First-principles data

Compound & Space group & Case & experimental value & Theory & Remark & Result \\
\hline
CuSnO2 & - & sheet, +1.6% uniaxial strain in its plane, at right angles to a shortest lattice vector, other dimensions held & - & PBE & doubtful & electronic DOS in a window of about ±0.2 eV centered on the Fermi energy 0.259 states/eV per atom \\
ZrVN2 & P3m1 & on the lattice of NbVN2 & - & PBE & - & electronic DOS in a window of about ±0.2 eV centered on the Fermi energy 0.750 states/eV per atom; mean Fermi velocity ⟨v_F⟩ 2.595 10⁵ m/s; ħω_p (directional average) 3.723 eV; ab-plane unscreened plasma frequency 3.020 eV; c-axis unscreened plasma energy 4.832 eV; direction-averaged resistivity scaling figure of merit (ρ_0λ) 11.15 10⁻¹⁶ Ω m² \\
YGa2Al3N6 & P3m1 & +2% biaxial strain in the (11-20) plane & - & HSE06@PBE & - & calculated lowest direct bandgap 3.002 eV \\
Sc2Ge2S5 & P-3m1 & - & - & rev-vdW-DF2 & - & average electron effective mass 0.38 m_0 \\
ordered In0.25Ga0.75Se0.75S0.25 & P3m1 & +2% biaxial strain in the (0001) plane & - & r²SCAN+D3(BJ) & - & volume 25.5 Å3/atom \\
BaSr2Ti3O9 & Cmmm & - & - & BLYP & doubtful & hole effective mass (harmonic mean over directions) 1.154 m_0 \\
ZnSiO3 & R32 & - & ZnSiO3 (phase not stated): formation enthalpy -294.6 kcal/mol (298 K) & LDA & doubtful: it includes the strain energy of another functional's geometry & ΔE_f -2.41 eV atom⁻¹ \\
BSb & Fmm2 & - & - & rev-vdW-DF2 & - & calculated density 4.798 g cm⁻³; mean nearest-neighbour (NN) spacing 2.149 Å; unit-cell edge length a 3.749 Å; unit-cell parameter b 7.593 Å; c lattice constant 6.447 Å; mean distance between the antimony site and the 3 closest atoms 2.157 Å \\
Ga2B2N3P & P3m1 & - & - & PET-OMat-S (machine-learned potential) & - & c11 199.5 GPa; c12 219.1 GPa; c13 73.47 GPa; c33 451.2 GPa; c44 19.79 GPa \\
Cd2Zn2S3Te & P3m1 & - & - & MACE-MPA-0 (machine-learned potential) & - & ΔE_f -0.59 eV atom⁻¹ \\
rutile (TiO2) & - & - & TiO2 (anatase, I41/amd): electron mass 1 m_e (smallest effective mass, slightly oxygen-deficient) & LDA & doubtful & average electron effective mass 0.78 m_0 \\
huntite-type LaFe3B4O12 & - & +1.5% biaxial strain in the (0001) plane & - & rSCAN & not the ground state & calculated electronic band gap 1.47 eV \\
Ga3Te & Fm-3m & - & - & PBE & doubtful & mean Fermi velocity ⟨v_F⟩ 8.985 10⁵ m/s \\
WZ InP & - & - & - & GFN1-xTB (tight binding) & - & lowest q = 0 optical phonon frequency ν_opt (minus sign if imaginary) 46.29 cm⁻¹ \\
Lu2NiVO6 & P21/c & - & - & r²SCAN & - & net magnetization 0.30 μ_B/atom \\
BiSc3SeTe5 & - & freestanding sheet & - & PBEsol & - & ΔE_f -0.87 eV atom⁻¹ \\
CrZrF6 & Fm-3m & - & - & PBE & - & net magnetization 0.50 μ_B/atom \\
HfSnS4 & P2/m & - & - & PBE+D3(BJ) & - & lowest q = 0 optical phonon frequency ν_opt (minus sign if imaginary) 45.02 cm⁻¹ \\
BaMg2 & P63/mmc & - & - & PBEsol & - & calculated electronic band gap 0.00 eV \\
rutile-type MnF2 & - & +1.2% biaxial strain in the (001) plane & unstrained MnF2 (rutile, P42/mnm): ordered moment 5 μB (for Mn) & HSE03 & not the ground state & largest atomic spin magnetic moment 4.652 Bohr magnetons \\
AuPdSn2 & P-3m1 & - & - & PET-OMat-S (machine-learned potential) & - & volume 22.2 Å3/atom \\
Li2WO3 & C2/c & - & - & PBE & - & calculated density 7.764 g cm⁻³; mean nearest-neighbour (NN) spacing 1.982 Å; unit-cell edge length a 5.369 Å; unit-cell parameter b 8.688 Å; c lattice constant 4.827 Å; conventional unit cell angle β 111.0 degrees \\
LaZn & Pm-3m & - & - & PBEsol & - & compression modulus 53 GPa \\
ordered MgS0.25Se0.75 & P-6m2 & - & - & HSE06 & - & calculated electronic band gap 3.17 eV \\